Within LAK on r2SCAN geometries, an O atom (bonded to 2 Ga and 1 Zn; 3.60 Å from the defect) at interstitial H (charge +1; as a hydroxyl; nearest metals Ga at 2.4 Å, Ga at 2.5 Å, Zn at 2.8 Å, Zn at 2.9 Å and Zn at 3.3 Å) in amorphous gallium zinc oxide with an atomic Ga:Zn ratio of 2:1 (remark: such values missed their lab check; a learned potential made the glass; includes a lasting rearrangement of the glass) is found to have a quadrupole coupling C_Q of ¹⁷O of 3.75 MHz. An O atom (bonded to 2 In and 1 Zn at 1.89 to 2.05 Å) (the higher in coupling of 2 such) in amorphous InGaZnO_x (In/Ga/Zn molar ratio 4/2/3) (defect-free, melt-quenched sample 3) was studied in LAK on r2SCAN geometries (remark: such values missed their lab check; a learned potential made the glass), where its quadrupole coupling C_Q of ¹⁷O equals 5.13 MHz. Within LAK on r2SCAN geometries, an O atom (bonded to 2 In and 2 Ga at 1.99 to 2.24 Å) in amorphous InGaZnO4 (cooled at 3 K/ps) (defect-free, quenched sample 8) (remark: such values missed their lab check; a learned potential made the glass; the sign means little, as η is near 1) is found to have a quadrupole coupling C_Q of ¹⁷O of 1.87 MHz. An O atom (bonded to 2 In and 2 Zn; 3.01 Å from the defect) at an O vacancy (charge +2; the missing O was bonded to 4 In; nearest metals In at 2.1 Å, In at 2.2 Å, In at 2.4 Å, In at 2.8 Å and Zn at 3.0 Å) in amorphous In-Zn oxide (In:Zn = 1:2) was studied in LAK on r2SCAN geometries (remark: such values missed their lab check; a learned potential made the glass; includes a lasting rearrangement of the glass), where its quadrupole coupling C_Q of ¹⁷O equals 1.92 MHz. An O atom (bonded to 2 In and 2 Zn; 3.81 Å from the defect) at interstitial H (charge +1; as a hydroxyl; nearest metals Zn at 2.3 Å, Zn at 2.3 Å, Zn at 2.7 Å, Zn at 2.7 Å and Ga at 2.8 Å) in amorphous In-Ga-Zn oxide (In:Ga:Zn = 2:1:3) was studied in HSE06 on r2SCAN geometries (remark: such values missed their lab check; a learned potential made the glass), where its quadrupole coupling C_Q of ¹⁷O equals -1.46 MHz. Within HSE06 on r2SCAN geometries, an O atom (bonded to 2 Ga and 1 Zn; 3.35 Å from the defect) at an O vacancy holding one H (charge -1; as H on metal; the missing O was bonded to 1 In, 1 Ga and 2 Zn; nearest metals Zn at 1.9 Å, Zn at 1.9 Å, In at 2.5 Å, Ga at 2.9 Å and In at 3.4 Å) in amorphous In-Ga-Zn oxide (In:Ga:Zn = 1:1:2) (remark: such values missed their lab check; a learned potential made the glass; it may ionize in a larger cell; metals trap two of the electrons, and in HSE06 such forms are almost never as stable as charge +1; includes a lasting rearrangement of the glass) is found to have a quadrupole coupling C_Q of ¹⁷O of 5.86 MHz. An O atom (bonded to 2 In and 1 Ga; 3.48 Å from the defect) at an O vacancy holding one H (charge -1; as H on metal; the missing O was bonded to 2 In and 1 Ga; nearest metals Ga at 1.8 Å, In at 2.2 Å, In at 2.4 Å, Ga at 3.4 Å and Zn at 3.5 Å) in amorphous In-Ga-Zn oxide (In:Ga:Zn = 3:1:2) was studied in DFT (r2SCAN) (remark: such values missed their lab check; a learned potential made the glass; it may ionize in a larger cell; metals trap two of the electrons, and in HSE06 such forms are almost never as stable as charge +1; the sign means little, as η is near 1), where its quadrupole coupling C_Q of ¹⁷O equals 5.10 MHz and its field-gradient asymmetry η equals 0.96. Within DFT (r2SCAN), an O atom (neighbours Ga at 1.83 Å (which has 4 O), Ga at 1.91 Å (4 O), Zn at 2.02 Å (4 O); 2.09 Å from the defect) at an O vacancy holding one H (charge +1; as H on metal; the missing O was bonded to 1 In, 2 Ga and 1 Zn; nearest metals Ga at 1.8 Å, Ga at 2.1 Å, In at 2.2 Å, Zn at 2.4 Å and Zn at 3.6 Å) in amorphous In-Ga-Zn oxide (In:Ga:Zn = 1:2:1) (remark: such values missed their lab check; a learned potential made the glass) is found to have a quadrupole coupling C_Q of ¹⁷O of 5.91 MHz and a field-gradient asymmetry η of 0.54. Within HSE06 on r2SCAN geometries, an O atom (neighbours In at 2.05 Å (which has 5 O), In at 2.07 Å (5 O), In at 2.14 Å (4 O); 2.44 Å from the defect) at an O vacancy (charge 0; the missing O was bonded to 4 In; nearest metals In at 1.6 Å, In at 2.0 Å, In at 2.2 Å, In at 2.6 Å and Ga at 3.7 Å) in amorphous InGaZnO_x (In/Ga/Zn molar ratio 4/1/1) (remark: such values missed their lab check; a learned potential made the glass; it may ionize in a larger cell) is found to have a quadrupole coupling C_Q of ¹⁷O of 5.14 MHz and a field-gradient asymmetry η of 0.39. An O atom (bonded to 2 Ga and 1 Zn; 3.00 Å from the defect) at interstitial H (charge -1; as H on metal; nearest metals In at 1.8 Å, Zn at 2.2 Å, Zn at 2.9 Å, Zn at 2.9 Å and Ga at 3.1 Å) in amorphous InGaZnO_x (In/Ga/Zn molar ratio 1/3/2) was studied in LAK on r2SCAN geometries (remark: such values missed their lab check; a learned potential made the glass; usually not the lowest form at this charge; includes a lasting rearrangement of the glass), where its quadrupole coupling C_Q of ¹⁷O equals 5.62 MHz. An O atom (bonded to 4 In; 2.78 Å from the defect) at an O vacancy (charge 0; the missing O was bonded to 3 In; nearest metals In at 1.9 Å, In at 2.0 Å, In at 2.3 Å, In at 3.5 Å and In at 3.8 Å) in amorphous InGaZnO_x (In/Ga/Zn molar ratio 10/1/1) was studied in HSE06 on r2SCAN geometries (remark: such values missed their lab check; a learned potential made the glass; it may ionize in a larger cell), where its quadrupole coupling C_Q of ¹⁷O equals -2.28 MHz. Within DFT (r2SCAN), an O atom (bonded to 2 In and 1 Ga; 3.02 Å from the defect) at interstitial H (charge -1; as H on metal; nearest metals In at 1.9 Å, In at 2.0 Å, Zn at 2.8 Å, In at 2.9 Å and Ga at 3.2 Å) in amorphous InGaZnO_x (In/Ga/Zn molar ratio 1/4/1) (remark: such values missed their lab check; a learned potential made the glass; usually not the lowest form at this charge; the sign means little, as η is near 1) is found to have a quadrupole coupling C_Q of ¹⁷O of 5.26 MHz and a field-gradient asymmetry η of 0.98. Within DFT (r2SCAN), an O atom (bonded to 3 In; 2.93 Å from the defect) at an O vacancy (charge +2; the missing O was bonded to 2 In and 1 Ga; nearest metals Ga at 1.8 Å, In at 2.5 Å, In at 2.6 Å, In at 2.9 Å and In at 3.4 Å) in amorphous indium gallium oxide with an atomic In:Ga ratio of 2:1 (remark: such values missed their lab check; a learned potential made the glass; includes a lasting rearrangement of the glass) is found to have a quadrupole coupling C_Q of ¹⁷O of -4.26 MHz and a field-gradient asymmetry η of 0.86. Within DFT (r2SCAN), an O atom (bonded to 2 In and 1 Ga; to 3 In and 1 Ga without the defect; 2.10 Å from the defect) at interstitial H (charge -1; as a hydroxyl; nearest metals Ga at 2.4 Å, In at 2.5 Å, In at 2.8 Å, Ga at 2.9 Å and Ga at 3.0 Å) in amorphous indium gallium oxide with an atomic In:Ga ratio of 1:2 (remark: such values missed their lab check; a learned potential made the glass; it may ionize in a larger cell; metals trap two of the electrons, and in HSE06 such forms are almost never as stable as charge +1) is found to have a quadrupole coupling C_Q of ¹⁷O of 2.48 MHz and a field-gradient asymmetry η of 0.89. An O atom (bonded to 3 In and 1 Zn at 1.92 to 2.23 Å) in amorphous indium zinc oxide with an atomic In:Zn ratio of 2:1 (defect-free, melt-quenched sample 2) was studied in HSE06 on r2SCAN geometries (remark: such values missed their lab check; a learned potential made the glass), where its quadrupole coupling C_Q of ¹⁷O equals -2.11 MHz. An O atom (bonded to 2 In and 1 Ga at 1.82 to 2.16 Å) in amorphous indium gallium oxide with an atomic In:Ga ratio of 1:1 (defect-free, melt-quenched sample 2) was studied in DFT (r2SCAN) (remark: such values missed their lab check; a learned potential made the glass), where its quadrupole coupling C_Q of ¹⁷O equals 5.12 MHz and its field-gradient asymmetry η equals 0.36. Within DFT (r2SCAN), an O atom (bonded to 1 In, 1 Ga and 2 Zn; 2.97 Å from the defect) at an O vacancy holding two H (charge +2; as one H on metal and a hydroxyl; the missing O was bonded to 2 In and 2 Zn; nearest metals Zn at 1.9 Å, In at 2.2 Å, In at 2.2 Å, Zn at 2.6 Å and Zn at 3.5 Å) in amorphous In-Ga-Zn oxide (In:Ga:Zn = 2:1:1) (remark: such values missed their lab check; a learned potential made the glass) is found to have a quadrupole coupling C_Q of ¹⁷O of 0.83 MHz and a field-gradient asymmetry η of 0.68. Within LAK on r2SCAN geometries, an O atom (bonded to 3 Ga; 3.10 Å from the defect) at an O vacancy holding two H (charge +2; as one H on metal and a hydroxyl; the missing O was bonded to 4 Ga; nearest metals Ga at 1.8 Å, Ga at 2.1 Å, Ga at 2.2 Å, Ga at 2.4 Å and Ga at 3.3 Å) in a-Ga2O3 (remark: such values missed their lab check; a learned potential made the glass) is found to have a quadrupole coupling C_Q of ¹⁷O of 5.36 MHz. Within HSE06 on r2SCAN geometries, an O atom (neighbours Ga at 1.86 Å (which has 5 O), Ga at 1.90 Å (4 O), In at 2.05 Å (5 O); 2.48 Å from the defect) at an O vacancy holding one H (charge +1; as H on metal; the missing O was bonded to 3 In and 1 Ga; nearest metals Ga at 1.7 Å, In at 2.3 Å, In at 2.6 Å, In at 2.7 Å and In at 3.3 Å) in amorphous InGaZnO_x (In/Ga/Zn molar ratio 3/1/1) (remark: such values missed their lab check; a learned potential made the glass) is found to have a quadrupole coupling C_Q of ¹⁷O of 5.52 MHz and a field-gradient asymmetry η of 0.18. Within DFT (r2SCAN), an O atom (bonded to 1 Ga and 2 Zn; 2.79 Å from the defect) at an O vacancy (charge +2; the missing O was bonded to 1 In, 1 Ga and 2 Zn; nearest metals In at 2.2 Å, Zn at 2.6 Å, Zn at 2.8 Å, Ga at 2.9 Å and Zn at 3.0 Å) in amorphous In-Ga-Zn oxide (In:Ga:Zn = 5:1:6) (remark: such values missed their lab check; a learned potential made the glass; the structure isn't a minimum in HSE06) is found to have a quadrupole coupling C_Q of ¹⁷O of -3.77 MHz and a field-gradient asymmetry η of 0.66. An O atom (bonded to 2 In and 1 Ga; 3.19 Å from the defect) at an O vacancy holding two H (charge +2; as one H on metal and a hydroxyl; the missing O was bonded to 1 In and 2 Ga; nearest metals Ga at 2.0 Å, In at 2.0 Å, Ga at 2.5 Å, Zn at 3.5 Å and Ga at 3.5 Å) in amorphous InGaZnO_x (In/Ga/Zn molar ratio 2/3/1) was studied in HSE06 on r2SCAN geometries (remark: such values missed their lab check; a learned potential made the glass), where its quadrupole coupling C_Q of ¹⁷O equals 5.39 MHz. An O atom (bonded to 2 In and 1 Zn; 2.77 Å from the defect) at an O vacancy holding one H (charge -1; as H on metal; the missing O was bonded to 3 In and 1 Ga; nearest metals Ga at 2.0 Å, In at 2.3 Å, In at 2.3 Å, In at 2.8 Å and Zn at 3.5 Å) in amorphous InGaZnO_x (In/Ga/Zn molar ratio 3/2/1) was studied in LAK on r2SCAN geometries (remark: such values missed their lab check; a learned potential made the glass; it may ionize in a larger cell; metals trap two of the electrons, and in HSE06 such forms are almost never as stable as charge +1; includes a lasting rearrangement of the glass), where its quadrupole coupling C_Q of ¹⁷O equals 4.91 MHz. Within DFT (r2SCAN), an O atom (neighbours In at 2.15 Å (which has 6 O), In at 2.21 Å (5 O), In at 2.34 Å (5 O), In at 2.40 Å (5 O); 2.6 Å from the defect) at interstitial H (charge -1; as H on metal; nearest metals In at 1.9 Å, In at 2.0 Å, In at 2.2 Å, Zn at 2.9 Å and Ga at 3.2 Å) in amorphous In-Ga-Zn oxide (In:Ga:Zn = 2:2:1) (remark: such values missed their lab check; a learned potential made the glass; usually not the lowest form at this charge) is found to have a quadrupole coupling C_Q of ¹⁷O of 2.61 MHz and a field-gradient asymmetry η of 0.38. An O atom (bonded to 1 In and 3 Zn; 3.12 Å from the defect) at an O vacancy holding one H (charge +1; as H on metal; the missing O was bonded to 1 In, 1 Ga and 2 Zn; nearest metals Zn at 2.0 Å, Zn at 2.0 Å, Ga at 2.2 Å, In at 2.9 Å and Zn at 3.1 Å) in amorphous InGaZnO_x (In/Ga/Zn molar ratio 2/1/2) was studied in LAK on r2SCAN geometries (remark: such values missed their lab check; a learned potential made the glass; includes a lasting rearrangement of the glass), where its quadrupole coupling C_Q of ¹⁷O equals -1.30 MHz. An O atom (bonded to 4 Zn at 1.91 to 1.99 Å) in amorphous indium zinc oxide with an atomic In:Zn ratio of 1:5 (defect-free, melt-quenched sample 1) was studied in LAK on r2SCAN geometries (remark: such values missed their lab check; a learned potential made the glass; the sign means little, as η is near 1), where its quadrupole coupling C_Q of ¹⁷O equals 1.32 MHz. An O atom (bonded to 4 In; 3.68 Å from the defect) at an O vacancy (charge +2; the missing O was bonded to 3 In; nearest metals In at 2.2 Å, In at 2.3 Å, In at 2.3 Å, In at 3.6 Å and In at 3.6 Å) in amorphous indium gallium oxide with an atomic In:Ga ratio of 3:1 was studied in DFT (r2SCAN) (remark: such values missed their lab check; a learned potential made the glass; the sign means little, as η is near 1), where its quadrupole coupling C_Q of ¹⁷O equals -3.61 MHz and its field-gradient asymmetry η equals 0.92. Within DFT (r2SCAN), an O atom (bonded to 4 Zn at 1.91 to 2.03 Å) in amorphous indium zinc oxide with an atomic In:Zn ratio of 1:1 (defect-free, melt-quenched sample 1) (remark: such values missed their lab check; a learned potential made the glass) is found to have a quadrupole coupling C_Q of ¹⁷O of 1.16 MHz and a field-gradient asymmetry η of 0.88. An O atom (bonded to 3 Zn; 2.57 Å from the defect) at interstitial H (charge -1; as H on metal; nearest metals Zn at 1.7 Å, Zn at 1.9 Å, Zn at 2.3 Å, Zn at 2.8 Å and Zn at 3.0 Å) in amorphous Ga-Zn oxide (Ga:Zn = 1:1) was studied in LAK on r2SCAN geometries (remark: such values missed their lab check; a learned potential made the glass; usually not the lowest form at this charge; includes a lasting rearrangement of the glass), where its quadrupole coupling C_Q of ¹⁷O equals 3.77 MHz. An O atom (bonded to 4 In; 3.28 Å from the defect) at an O vacancy holding one H (charge -1; as H on metal; the missing O was bonded to 3 In; nearest metals In at 1.4 Å, In at 1.9 Å, In at 2.3 Å, In at 3.1 Å and In at 3.8 Å) in amorphous In2O3 was studied in LAK on r2SCAN geometries (remark: such values missed their lab check; a learned potential made the glass; metals trap two of the electrons, and in HSE06 such forms are almost never as stable as charge +1), where its quadrupole coupling C_Q of ¹⁷O equals 3.59 MHz. Within LAK on r2SCAN geometries, an O atom (bonded to 1 In, 1 Ga and 3 Zn; to 1 In, 1 Ga and 2 Zn without the defect; 3.31 Å from the defect) at interstitial H (charge +1; as a hydroxyl; nearest metals Zn at 2.3 Å, Zn at 2.4 Å, Zn at 2.4 Å, In at 2.5 Å and Zn at 2.6 Å) in amorphous InGaZnO_x (In/Ga/Zn molar ratio 1/1/4) (remark: such values missed their lab check; a learned potential made the glass; includes a lasting rearrangement of the glass) is found to have a quadrupole coupling C_Q of ¹⁷O of -2.00 MHz. Within DFT (r2SCAN), an O atom (bonded to 4 In; to 3 In without the defect; 3.77 Å from the defect) at an O vacancy (charge +2; the missing O was bonded to 3 In; nearest metals In at 2.1 Å, In at 2.4 Å, In at 2.5 Å, Ga at 3.1 Å and Zn at 3.5 Å) in amorphous InGaZnO_x (In/Ga/Zn molar ratio 5/1/3) (remark: such values missed their lab check; a learned potential made the glass) is found to have a quadrupole coupling C_Q of ¹⁷O of -2.03 MHz and a field-gradient asymmetry η of 0.77.